- YCuSe$_2$ [P2$_1$/c, monoclinic]: PET-OMat-S+D3(BJ) (machine-learned potential) lowest optical phonon at the zone centre (negative if imaginary) 62.27 cm⁻¹